First-principles data

According to LDA, a two-dimensional structure of monoclinic NbS$_{2}$Cl$_{2}$ (C2/m) (2 layers) has an electron affinity (EA) of 4.30 eV. According to PBE, the (110) surface of zinc-blende SiGe (F-43m) (4.0 Å film, hydrogen-capped) has an electron affinity (EA) of 2.86 eV. According to revPBE, a trigonal CdMnTe$_{2}$(11$\bar{2}$0) slab (P$\bar{3}$m1) (8.3 Å film) has an electron affinity (EA) of 4.78 eV. At the PBEsol level, an orthorhombic Y$_{2}$HfO$_{5}$(001) slab (Cmcm) (16.3 Å film) shows an electron affinity (EA) of 1.23 eV.